Calculations on GeSe<sub>2</sub>Sr [Pmc2<sub>1</sub>] with Boltzmann equation in r²SCAN yield a coherence fraction κ<sub>C</sub>/(κ<sub>P</sub> + κ<sub>C</sub>) at 300 K from r2SCAN BTE calculations of 6.75 %, a r2SCAN Boltzmann-transport lattice thermal conductivity anisotropy (highest/lowest direction) at 300 K of 1.98, a worst-direction phonon thermal conductivity k<sub>ph</sub> at 300 K (Boltzmann transport, r2SCAN) of 1.27 W/m-K, a mean phonon Γ/ω at 300 K (r2SCAN BTE) of 2.30 %, an isotropic average of the lattice thermal conductivity tensor at 300 K (Boltzmann transport, r2SCAN meta-GGA) of 1.88 W/m-K and a mean phonon thermal conductivity κ<sub>ph</sub> at 300 K and 20 nm grain size calculated with the r2SCAN functional of 1.16 W/m-K.
With r²SCAN+rVV10, we obtain for the (107) surface of AgZnInTe3 [I-42d] (remark: perhaps lowered by a distortion) a surface energy of 0.5 J m⁻².